Simulation summary

1. In2Al2PAs3 (space group P-4m2), -1% biaxial strain in the (110) plane: DFT-PBEsol atomic volume 24.5 Å³ per atom
2. Hf4Al2Si3Ge (space group Cm): PET-OMAD-S (machine-learned potential) atomic volume 16.7 Å³ per atom
3. NiRh2ScB (space group P4/mmm), +1.5% biaxial strain in the (110) plane: DFT-HSE06 atomic volume 13.1 Å³ per atom
4. ordered Cd0.4Hg0.4Zn0.2Se (space group R3m), +1.2% biaxial strain in the (10-10) plane: PET-OMat-S (machine-learned potential) atomic volume 29.3 Å³ per atom